First-principles data

## gaseous ScEt2(OH), name: diethyl(hydroxo)scandium
ωB97M-V//ωB97X-D3(BJ) results
C 2p share of the orbital emptied by vertical ionization: 68 %
Sc 3d share of the orbital emptied by vertical ionization: 14 %
H 1s share of the orbital emptied by vertical ionization: 7 %
C 2s share of the orbital emptied by vertical ionization: 4 %
share of the orbital emptied by vertical ionization that lies outside the free atoms' occupied shells: 4 %
root-mean-square radius of the orbital emptied by vertical ionization: 2.0 Å